crystal	space group	case	experiment	functional	remark	result
VPd₇	I4/mmm	-	-	PET-OMAD-S (machine-learned potential)	-	elastic constant C44 89.55 GPa; Poisson's ratio (Hill average) 0.343; longitudinal speed of sound in a polycrystal 4.974 km/s; transverse speed of sound in a polycrystal 2.434 km/s; elastic Debye temperature 335.6 K
BaSbAs	Amm2	at 4.5 GPa	-	GGA-PBEsol	doubtful	density of states within about 0.2 eV of the Fermi level 0.323 states/eV per atom
LiTaO₃	Cmmm	-	LiTaO3 (hexagonal, R3c): formation enthalpy -1419.2 kJ/mol, or -2.9418 eV/atom (298 K)	HSE	-	formation energy -2.61 eV per atom
ordered PbS₀.₂₅Se₀.₇₅	Pmmm	-	-	HSE	-	formation energy -0.59 eV per atom
ordered In₀.₅Ga₀.₅P	P3m1	-1.5% uniaxial strain along [1-100]	unstrained In0.5Ga0.5P (alloy, F-43m): band gap 1.92 eV (298 K, totally disordered alloy, near 1:1 Ga:In)	DSH	-	calculated smallest direct gap 1.522 eV
LaGeTaO₆	P3̄1c	-	-	GGA-PBEsol	-	bulk modulus 150 GPa
CaAu2Al	P63/mmc	-	-	HSE	-	calculated band gap 0.00 eV
InGa₃P₂As₂	Pm	-	-	PET-OMat-S (machine-learned potential)	-	lowest optical phonon at the zone centre (negative if imaginary) 39.41 cm⁻¹